With harmonic transition-state theory on RPBE//rev-vdW-DF2, we obtain for adsorbed HCOOH splitting into adsorbed HCO and OH on Ir(111) predosed with 1.9 (EtCp) per nm² (cell cross-section 1.61 nm^2) (remark: any barrier to entering the layer is left out) a log10 of the reactive sticking probability at 300 °C, assuming no blocking by the layer of -12.2. Calculations on the elementary step Co(CO)4* → Co(CO)3* + CO* on CoSi(100) (Co/Si termination) precovered with 12.8 H per nm² (cell cross-section 1.17 nm^2) with harmonic transition-state theory on r2SCAN+rVV10//rev-vdW-DF2 (remark: the same calculation in rev-vdW-DF2 missed its lab check on clean surfaces' barriers; the slab's lower magnetic state isn't used; may be too fast, as any rise to the separated fragments isn't counted; further bonds break past the saddle) yield a log10 of the reactive sticking probability at 300 °C, assuming no blocking by the layer of 0.0. Calculations on the reaction Ru(EtCp)2* → Ru(EtCp)* + (EtCp)* on Al-terminated RuAl(100) precovered with 1.2 (EtCp) per nm² (cell cross-section 1.61 nm^2) with harmonic transition-state theory on RPBE//rev-vdW-DF2 (remark: the barrier may be too high, as the path starts above the reactants' lowest state; the layer rearranges into a higher form than its reference, and a lower one may exist; the search may have missed a lower arrangement of the layer; the saddle is mainly another motion than the bond's breaking; may be too fast, as any rise to the separated fragments isn't counted) yield a log10 of the reactive sticking probability at 300 °C, assuming no blocking by the layer of -37.3. Calculations on the reaction SiCl4* → SiCl3* + Cl* on Si-terminated PtSi(011) (axes b < a < c) precovered with 5.7 Cl per nm² (cell cross-section 1.58 nm^2) with harmonic transition-state theory on rev-vdW-DF2 (remark: this method missed its lab check on clean surfaces' barriers; the barrier may be too high, as the path starts above the reactants' lowest state; the saddle has no imaginary mode on a rigid slab; the layer rearranges into a higher form than its reference, and a lower one may exist; may be too fast, as any rise to the separated fragments isn't counted) yield a log10 of the reactive sticking probability at 300 °C, assuming no blocking by the layer of -20.2. With harmonic transition-state theory on rev-vdW-DF2, we obtain for the decomposition of surface-bound N2H4 to surface-bound NH2NH and H on Rh(211) with 5.6 coadsorbed Cl atoms per nm² (cell cross-section 1.07 nm^2) (remark: this method missed its lab check on clean surfaces' barriers; the layer rearranges into a higher form than its reference, and a lower one may exist; any barrier to entering the layer is left out) a log10 of the reactive sticking probability at 300 °C, assuming no blocking by the layer of 0.0. With harmonic transition-state theory on r2SCAN+rVV10//rev-vdW-DF2, we obtain for Mo((CH3)3CN)2Cl2* -> Mo(CH3C(CH2)(CH3)N)((CH3)3CN)Cl2* + H* on Mo(110) with 14.3×10¹⁴ Zn cm⁻² preadsorbed (cell cross-section 1.75 nm^2) (remark: the same calculation in rev-vdW-DF2 missed its lab check on clean surfaces' barriers; may be too fast, as any rise to the separated fragments isn't counted) a log10 of the fraction of gas-phase collisions with the surface that lead to reaction at 300 °C of -3.4. Calculations on the reaction Ru(cymene)(tmm)* → Ru(CH2C(CH)CH2)(cymene)* + H* on Ru(0001) precovered with 7.5 O per nm² (1.59 nm² cell, cymene: p-cymene, tmm: trimethylenemethane) with harmonic transition-state theory on r2SCAN+rVV10//rev-vdW-DF2 (remark: the same calculation in rev-vdW-DF2 missed its lab check on clean surfaces' barriers; any barrier to entering the layer is left out; may be too fast, as any rise to the separated fragments isn't counted) yield a log10 of the reactive sticking probability at 300 °C, assuming no blocking by the layer of 0.0. With harmonic transition-state theory on optB88-vdW//rev-vdW-DF2, we obtain for the dissociation of adsorbed AlH(CH3)2 into adsorbed AlH(CH3) and CH3 on mixed Al/Ir-terminated IrAl(110) precovered with 3.9 aluminum atoms per nm² (cell cross-section 1.02 nm^2) (remark: the same calculation in rev-vdW-DF2 missed its lab check on clean surfaces' barriers; the saddle is mainly another motion than the bond's breaking) a log10 of the fraction of gas-phase collisions with the surface that lead to reaction at 300 °C of 0.0. With harmonic transition-state theory on optB88-vdW//rev-vdW-DF2, we obtain for the reaction N2* → 2 N* on Si-terminated NbSi2(10-12) precovered with 5.9 N per nm² (cell cross-section 1.53 nm^2) (remark: the same calculation in rev-vdW-DF2 missed its lab check on clean surfaces' barriers; the surface itself rearranges; counts from the reactant's rearranged layer) a log10 of the reactive sticking probability at 300 °C, assuming no blocking by the layer of -8.4. With harmonic transition-state theory on r2SCAN+rVV10//rev-vdW-DF2, we obtain for Al(CH3)2Cl* → Al(CH3)2* + Cl* on C-precovered, Al-terminated Al3Ta(110) (8.6 C/nm²) (cell cross-section 1.4 nm^2) (remark: the same calculation in rev-vdW-DF2 missed its lab check on clean surfaces' barriers; the layer has a lower arrangement that the search missed; the surface itself rearranges; may include a further rebuilding of the surface; further bonds break past the saddle) a log10 of the reactive sticking probability at 300 °C, assuming no blocking by the layer of 0.0. Calculations on SiH3Cl* → SiH3* + Cl* on Si-terminated tetragonal WSi2(112) with 14.5 preadsorbed Si atoms/nm² (cell cross-section 1.24 nm^2) with harmonic transition-state theory on r2SCAN+rVV10//rev-vdW-DF2 (remark: the same calculation in rev-vdW-DF2 missed its lab check on clean surfaces' barriers; the search may have missed a lower arrangement of the layer) yield a log10 of the fraction of gas-phase collisions with the surface that lead to reaction at 300 °C of -3.2. Calculations on SiH2Cl2* → SiHCl2* + H* on F-precovered, Si-terminated TaSi2(10-12) (15.7 F/nm²) (cell cross-section 1.53 nm^2) with harmonic transition-state theory on rev-vdW-DF2 (remark: this method missed its lab check on clean surfaces' barriers; the layer has a lower arrangement that the search missed; the surface itself rearranges; counts from the reactant's rearranged layer; the search may have missed a lower arrangement of the layer; may include a further rebuilding of the surface) yield a log10 of the reactive sticking probability at 300 °C, assuming no blocking by the layer of -16.3. Calculations on Cl loss from adsorbed AlCl3 to give AlCl2* and Cl* on the Al/Ni termination of NiAl(110) after preadsorption of 8.5 CO/nm² (cell cross-section 0.94 nm^2) with harmonic transition-state theory on RPBE//rev-vdW-DF2 (remark: the barrier may be too high, as the path starts above the reactants' lowest state; the saddle has no imaginary mode on a rigid slab; any barrier to entering the layer is left out; may be too fast, as any rise to the separated fragments isn't counted) yield a log10 of the reactive sticking probability at 300 °C, assuming no blocking by the layer of -22.2. With harmonic transition-state theory on rev-vdW-DF2, we obtain for SiH3N(CH3)2(ads) → N(CH3)2(ads) + SiH3(ads) on the Si-terminated (111) surface of NiSi2 at a CH2CHCH2 precoverage of 5.2 nm⁻² (cell cross-section 1.15 nm^2) (remark: this method missed its lab check on clean surfaces' barriers; the layer has a lower arrangement that the search missed; the barrier may be too high, as the path starts above the reactants' lowest state; the surface itself rearranges; the search may have missed a lower arrangement of the layer; the path may rise further; only an estimate, as no saddle converged; may be too fast, as any rise to the separated fragments isn't counted) a log10 of the reactive sticking probability at 300 °C, assuming no blocking by the layer of -24.1. With harmonic transition-state theory on RPBE//rev-vdW-DF2, we obtain for the reaction CH4* → CH3* + H* on Si-terminated C54-TiSi2(111) precovered with 10.3 CH3 per nm² (1.36 nm² cell) (remark: the layer has a lower arrangement that the search missed; the barrier may be too high, as the path starts above the reactants' lowest state; the surface itself rearranges; counts from the reactant's rearranged layer; the top may be too high, as its layer is in a higher form than the reactant's; may include a further rebuilding of the surface) a log10 of the reactive sticking probability at 300 °C, assuming no blocking by the layer of -37.3. With harmonic transition-state theory on RPBE//rev-vdW-DF2, we obtain for the reaction Ni(iPr-dad)2* → Ni(CH3CH(CH3)NCHCHNC(CH3)CH3)(iPr-dad)* + H* on Ni/Si-terminated NiSi(111) precovered with 2.6 H per nm² (1.54 nm² cell, iPr-dad: 1,4-diisopropyl-1,4-diazabutadiene) (remark: any barrier to entering the layer is left out; may be too fast, as any rise to the separated fragments isn't counted) a log10 of the reactive sticking probability at 300 °C, assuming no blocking by the layer of -15.7.